Computed values

formula	symmetry	system	method	result
1T-PtS₂	P3̄m1	shear strain of +3.38% between the [11̄00] and [0001] directions	rev-vdW-DF2	E(ε) − E(0) 1.903 meV per atom; shear stress 0.943 GPa
SnPt₂Se₆	P3̄m1	under biaxial strain of +0.5% in the (0001) plane	r2SCAN+D3(BJ)	atomic volume 22.8 Å^3/atom